Computed values

C7H8N4Te (space group P21)
functional: r²SCAN+rVV10
remark: doubtful
conduction-band effective mass: 4.42 m₀

AlKSe$_2$ (space group I$\bar{4}$2d)
functional: GW (G0W0@r²SCAN)
calculated E$_g$: 4.52 eV

Zr$_2$MoSe$_3$Te$_3$ (space group P3m1)
functional: HSE06 hybrid DFT
calculated E$_g$: 0.00 eV

Ni$_5$Ru$_4$ (space group I4/mmm)
functional: MACE-MPA-0 (machine-learned potential)
formation energy per atom: 0.13 eV/atom

Sn$_3$La$_4$ (space group R$\bar{3}$)
functional: HSE06 hybrid DFT
calculated E$_g$: 0.00 eV

CoTa$_{15}$ (space group Cmmm)
functional: GGA-PBEsol
DOS within ~0.4 eV of E$_F$: 1.145 states/eV per atom
G$_{Hill}$: 61.76 GPa
Young's modulus (Voigt–Reuss–Hill average): 168.6 GPa
Poisson's ratio from the Hill-averaged bulk and shear moduli: 0.365
longitudinal wave speed c$_L$ in a polycrystal: 4.166 km s⁻¹
aggregate shear-wave velocity V$_S$: 1.920 km s⁻¹

HfSrSb$_2$ (space group R$\bar{3}$m)
functional: r2SCAN meta-GGA
formation energy per atom: -0.92 eV/atom

C12H12Cl4AgN2 (space group P-1, no. 2)
functional: HSE06+D3(BJ)
remark: doubtful: a missing or small moment may come from starting with too little spin, or none
DOS within ~0.4 eV of E$_F$: 0.078 states/eV per atom

Al$_4$Ru$_2$Ni$_4$Co (space group P3m1), strained +0.75% in shear between [11$\bar{2}$0] and [1$\bar{1}$00]
functional: GGA-PBEsol
magnetization M: 0.11 μ_B/atom

PrTeCl (space group P4/nmm)
functional: PBEsol+SOC
maximum site-projected spin moment: 1.932 μB
highest atom-resolved orbital moment m$_L$ in absolute value: 1.774 μB

ThSeF$_2$ (space group Pmmn)
functional: r2SCAN meta-GGA
orientationally averaged effective hole mass (harmonic average): 0.520 m₀
G$_{Hill}$: 46.63 GPa
Young's modulus (Voigt–Reuss–Hill average): 123.2 GPa
Poisson's ratio from the Hill-averaged bulk and shear moduli: 0.321
longitudinal wave speed c$_L$ in a polycrystal: 4.598 km s⁻¹

orthorhombic copper cadmium germanium sulfide, (010) biaxial strain, ε = +1%
functional: GGA-PBEsol
calculated E$_g$: 0.42 eV
lab value: unstrained Cu2CdGeS4 (orthorhombic, Pmn21): band gap = 2.05 eV

Al$_4$Ni$_3$Co (space group P4/mmm)
functional: PET-OMat-S (machine-learned potential)
cell volume per atom: 11.9 Å^3/atom

SbNi$_2$GaO$_6$ (space group R3)
functional: GGA-PBEsol
magnetization M: 0.00 μ_B/atom

hafnium(IV) sulfide (space group P4$_2$/nmc)
functional: HSE06 hybrid DFT
density: 6.614 g/cc
mean nearest-neighbour distance: 2.526 Å
a-axis length: 4.367 Å
lattice parameter c: 6.387 Å
average S-site bond length (2 nearest neighbors): 2.526 Å
lab value: HfS2 (hexagonal, P-3m1): density = 6.03 g/cm³ (theoretical density)

Al$_4$CdSb$_4$Se (space group R3m)
functional: DD-PBE0
calculated E$_g$: 1.27 eV

Hf$_2$TaC$_2$ (space group R$\bar{3}$m)
functional: MACE-MPA-0 (machine-learned potential)
G$_{Hill}$: 95.04 GPa
Young's modulus (Voigt–Reuss–Hill average): 245.0 GPa
elastic stiffness coefficient c$_{11}$: 416.0 GPa
elastic stiffness coefficient c$_{12}$: 127.2 GPa
elastic stiffness coefficient c$_{13}$: 92.63 GPa
elastic stiffness coefficient c$_{33}$: 310.5 GPa

Be$_2$SrNa$_2$F$_8$ (space group R$\bar{3}$m)
functional: HSE06 hybrid DFT
a-axis length: 5.298 Å
lattice parameter c: 18.82 Å
density: 3.307 g/cc
mean nearest-neighbour distance: 1.742 Å
shortest Na–X distance (X in the first shell): 2.343 Å
longest Na–neighbour distance in the first coordination sphere: 2.722 Å

L21 GaCo$_2$Zr
functional: DFT-LDA
DOS within ~0.2 eV of E$_F$: 0.750 states/eV per atom
avg. Fermi velocity v$_F$: 2.480 10⁵ m/s
degree of spin polarisation around E$_F$: 21.42 %
maximum site-projected spin moment: 0.389 μB

antifluorite K2ReCl6 (space group Fm-3m), +3% uniaxial strain along [001]
functional: HSE06 hybrid DFT
remark: not the ground state
density: 3.133 g/cc
mean nearest-neighbour distance: 2.612 Å
shortest K–X distance (X in the first shell): 3.511 Å
longest K–neighbour distance in the first coordination sphere: 3.575 Å
strain averaged over the two transverse directions: -0.786 %
lab value: unstrained K2ReCl6 (Fm-3m): density = 3.34 g/cm³ (298 K)

RuCrP (space group Pnma)
functional: r²SCANh
magnetization M: 0.00 μ_B/atom

Al2B2N3As (space group P3m1), on the lattice of Ga2B2N3As
functional: OFR2
DOS within ~0.2 eV of E$_F$: 0.184 states/eV per atom

C10H10I4N2Pt (space group C2/m)
functional: rVV10
density: 3.651 g/cc
mean nearest-neighbour distance: 1.396 Å
a-axis length: 10.59 Å
unit-cell edge length b: 13.12 Å
lattice parameter c: 7.066 Å
β angle of the conventional unit cell: 127.1 degrees

InBi4Se7 (space group P-3m1), +2% biaxial strain in the (0001) plane, other dimensions held
functional: r²SCAN+rVV10
strain energy per atom: 6.257 meV/atom
mean biaxial stress (tension positive): 1.780 GPa